Computed values

At the DFT (r2SCAN) level, interstitial Hf in monoclinic hafnium oxide (N↑ − N↓ equivalent to 0 μB at q = +2 and 1 μB at q = +1) (remark: a lower electronic state was found; such values missed their lab check) shows a reorganization energy in charge state +2, from the optimized geometry of charge state +1 of 0.78 eV, a Huang–Rhys factor in charge state +2, starting from the geometry of charge state +1 of 23, an effective phonon energy at charge +2, +2/+1 configuration coordinate of 25 meV, a reorganization energy in charge state +1, from the optimized geometry of charge state +2 of 0.75 eV, a Huang–Rhys factor in charge state +1, starting from the geometry of charge state +2 of 22 and an effective phonon energy at charge +1, +2/+1 configuration coordinate of 25 meV. At the hybrid DFT (HSE06) level, Pd on S's site in free-standing monolayer 2H-WS2 (remark: a hybrid suits the metal reservoir poorly; not checked against measurements) shows a formation energy when neutral (from fcc Pd and α-S) of 2.47 eV. At the LAK level, HfSb in Cmcm (r2SCAN structure, axes a < b < c) shows a product of bulk resistivity and electron mean free path for current along a, with constant mean free path of 25.3 ×10⁻¹⁶ Ω m², a b-axis ρ₀λ figure of merit in the constant-mean-free-path approximation of 31.1 ×10⁻¹⁶ Ω m², a ρλ along the c axis at constant λ of 26.9 ×10⁻¹⁶ Ω m² and a resistivity-mean free path product ρλ in the constant-λ approximation (from the orientationally averaged conductivity) of 27.6 ×10⁻¹⁶ Ω m². At the rev-vdW-DF2//r2SCAN+rVV10 level, PH3/hydroxylated α-Al2O3(0001), bridging OH density 15.3 nm⁻² (associative (non-dissociative) adsorption at 0.73 nm⁻²) (remark: not checked against measurements) shows an adsorption energy, defined as E(adsorbate/surface) − E(surface) − E(free adsorbate) of -0.30 eV. At the r2SCAN ΔSCF on HSE06 geometries level, an O atom (bonded to 2 Si at 1.61 Å with an angle of 142°; 2.5 Å into the amorphous SiO2 from the interface) in a stack of model structure 4 for the SiO2-on-Si(001) system (remark: atoms' shifts narrowly missed their lab check; one small model of the interface) shows an O 1s binding energy shift relative to the average inside the amorphous SiO2 of -0.23 eV. At the r2SCAN+rVV10 level, tetrakis(dimethylamido)hafnium adsorbed on a full inhibitor layer of benzotriazole (bound by benzotriazole → C6H5N3*; 1.9 per nm²), less one molecule per cell, on pristine Ru(0001) (lateral cell area: 1.57 nm²) (remark: not checked against measurements) shows an energy change on adsorption of the intact molecule (negative if bound) of -2.61 eV. At the DFT (r2SCAN) level, 1/6[11-2](111) slip in Si (silicon) in Fd-3m (glide set, free-electron concentration of 10×10²⁰ cm⁻³) (remark: not checked against measurements) shows an unstable stacking energy, atoms relaxed only perpendicular to the fault plane of 1929 mJ/m², a u_max/u_slip on the γ-line, with relaxation only perpendicular to the slip plane of 0.5, a τ_max (relaxed only along the normal) of 29.31 GPa and a GSFE at full slip (normal relaxation only) of 66.2 mJ/m². According to ωB97M-V//ωB97X-D3(BJ), gaseous TiClBr (name: bromochlorotitanium) (remark: a ground state's spin is unsure; the ion may have a lower form) has a negative-ion energy change on relaxing from the neutral's geometry of 0.10 eV.